| compound | system | theory | remark | result |
|---|---|---|---|---|
| neutral Ge atom interacting with a neutral Ru atom in vacuum | CM-frame energies, classical scattering off the repulsive wall of the lowest electronic state found | scalar-relativistic ωB97M-V | not checked against measurements | momentum-transfer cross section at 100 eV 4.31 Å²; momentum-transfer cross section at 300 eV 2.75 Å²; momentum-transfer cross section at 1000 eV 1.49 Å²; momentum-transfer cross section at 3000 eV 0.803 Å² |
| beta-Si3N4 | N_{Si} defect, spin-polarized, total moment 1 μB at charge state -4 and 0 μB at charge state -5 | HISS | one charge is never the lowest (negative U); the same atoms are lower as another defect; an unsure charge correction; such values missed their lab check | vertical absorption energy for exciting an electron from the defect at charge -5 to the conduction band 3.01 eV; vertical emission energy for radiative capture of a hole by the defect in charge state -5 3.62 eV |